DFT results

cubic Pb$_{4}$BaK (space group F-43m) | r²SCAN | calculated energy gap including spin-orbit interaction: 0.00 eV
hexagonal Sn$_{6}$Fe$_{6}$Sc (space group P6/mmm) | r²SCAN | calculated energy gap including spin-orbit interaction: 0.00 eV
monoclinic Sn$_{3}$InSr$_{3}$ (space group C2/m) | HSE06 | calculated energy gap including spin-orbit interaction: 0.00 eV
monoclinic Pt$_{2}$SrSb$_{2}$ (space group C2/m) | HSE06 | calculated energy gap including spin-orbit interaction: 0.00 eV; vs measured: Pt2SrSb2 (phase not stated): band gap 0 eV (a metal, no gap)
rhombohedral Al$_{10}$ZnO$_{16}$ (space group R3m) | HSE06 | calculated energy gap including spin-orbit interaction: 6.41 eV
hexagonal IrSc$_{6}$Se$_{2}$ (space group P-62m) | r²SCAN | calculated energy gap including spin-orbit interaction: 0.00 eV
Co3Pt5 (space group P4/mmm) | r²SCAN | calculated energy gap including spin-orbit interaction: 0.00 eV
Ni2Pt3Ag (space group P4/mmm) | r²SCAN | calculated energy gap including spin-orbit interaction: 0.00 eV
tetragonal Os$_{4}$Y$_{5}$Ge$_{10}$ (space group P4/mbm) | r²SCAN | calculated energy gap including spin-orbit interaction: 0.00 eV
orthorhombic BiCmS$_{3}$ (space group Pnma) | r²SCAN | calculated energy gap including spin-orbit interaction: 1.25 eV
tetragonal Bi$_{2}$AgCa (space group P4/mmm) | r²SCAN+rVV10 | calculated energy gap including spin-orbit interaction: 0.00 eV
HgSbAs (space group R3m) | HSE06 | calculated energy gap including spin-orbit interaction: 0.00 eV
rhombohedral ZnPtPdBa (space group R3m) | r²SCAN | calculated energy gap including spin-orbit interaction: 0.00 eV
monoclinic In$_{8}$Au$_{3}$La$_{3}$ (space group C2/m) | r²SCAN | calculated energy gap including spin-orbit interaction: 0.00 eV
orthorhombic AuPd$_{3}$B (space group Amm2) | r²SCAN | calculated energy gap including spin-orbit interaction: 0.00 eV
orthorhombic SnNiSe (space group Pca2$_{1}$) | HSE06 | calculated energy gap including spin-orbit interaction: 0.00 eV
ludwigite-type Ni$_{5}$SnO$_{10}$B$_{2}$ (space group Pnma) | HSE06 | calculated energy gap including spin-orbit interaction: 4.33 eV
orthorhombic AlGeTe$_{3}$ (space group Cmc2$_{1}$) | HSE06 | calculated energy gap including spin-orbit interaction: 0.00 eV
orthorhombic PtCuAsS$_{2}$ (space group Cmc2$_{1}$) | r²SCAN | calculated energy gap including spin-orbit interaction: 0.00 eV
monoclinic PuPaRb$_{2}$Se$_{4}$ (space group P2/m) | r²SCAN+rVV10 | calculated energy gap including spin-orbit interaction: 0.00 eV
orthorhombic GaPtTm (space group Pnma) | r²SCAN (remark: 4f levels left out) | calculated energy gap including spin-orbit interaction: 0.00 eV
Sr3Zn2Sn4 (space group C2/m) | r²SCAN | calculated energy gap including spin-orbit interaction: 0.00 eV
tetragonal RhMo$_{2}$Ta$_{3}$ (space group P4/mmm) | r²SCAN | calculated energy gap including spin-orbit interaction: 0.00 eV
monoclinic Bi$_{2}$Pd$_{5}$Sb$_{2}$ (space group C2/m) | HSE06 | calculated energy gap including spin-orbit interaction: 0.00 eV